Computed values

crystal; space group; case; experiment; functional; lattice thermal conductivity along c at 300 K by the Boltzmann equation in HSE06 [W/(m K)]
LiCo4AlO8; F-43m; temperature: 300; -; HSE06 hybrid DFT; 77.49
CsZnIn2P3; Ama2; temperature: 300; -; HSE06 hybrid DFT; 2.08
behierite (TaBO4); -; temperature: 300; -; HSE06 hybrid DFT; 55.92
B3 ZnO; -; temperature: 300, grain: 20; ZnO (P63mc): thermal conductivity = 54 W/(m K) (single crystal, along c, 300 K); HSE06 hybrid DFT; 59.80
AlHf6O9N3; R3; temperature: 300; -; HSE06 hybrid DFT; 4.67
Hg2Sb2O7; C2/c; temperature: 300; -; HSE06 hybrid DFT; 2.49